Computed values

MgZrN2 in P3m1 / DFT (PBEsol) (remark: doubtful) / hole effective mass (harmonic mean over directions): 0.549 m0
CaPb2Te3 in Immm, -0.5% uniaxial strain along [010] / TASK / hole effective mass (harmonic mean over directions): 0.207 m0
Al2GeSe in I-42d, -2.4% biaxial strain in the (001) plane / DFT-LDA / hole effective mass (harmonic mean over directions): 0.442 m0
NaLaTi$_2$O$_6$ in P4/mmm / r2SCAN meta-GGA (remark: doubtful) / hole effective mass (harmonic mean over directions): 1.415 m0
C$_{19}$Cr$_2$Fe$_3$O$_{19}$Sb$_2$ in P$\bar{1}$, [010] axis strained uniaxially by -1% / r2SCAN+rVV10 (remark: doubtful) / hole effective mass (harmonic mean over directions): 4.054 m0
RuGa2 in Fddd, on the lattice of FeGa2 / DFT (PBEsol) (remark: doubtful: the gap is so narrow that the bands may be inverted) / hole effective mass (harmonic mean over directions): 0.200 m0
TeBr$_3$ in Cm / TASK (remark: doubtful) / hole effective mass (harmonic mean over directions): 2.747 m0
Ag$_3$CuS$_2$ in I4$_1$/a, biaxially strained by +0.8% in the (001) plane / r2SCAN meta-GGA (remark: doubtful) / hole effective mass (harmonic mean over directions): 0.708 m0
Cd$_5$Zn$_2$Se$_2$Te$_5$ in R3m / r2SCAN meta-GGA / hole effective mass (harmonic mean over directions): 0.268 m0
C$_{24}$H$_{28}$N$_2$O$_4$ in C2/c / rVV10 (remark: doubtful) / hole effective mass (harmonic mean over directions): 5.018 m0
HfZrO4 in Pm / DFT (PBEsol) (remark: doubtful) / hole effective mass (harmonic mean over directions): 3.077 m0
ZrSnS2Se2 in P3m1, -2.4% biaxial strain in the (0001) plane / r2SCAN+D3(BJ) / hole effective mass (harmonic mean over directions): 0.323 m0 / E$_{strain}$: 14.29 meV per atom / mean in-plane stress σ$_∥$ (positive = tensile): -4.022 GPa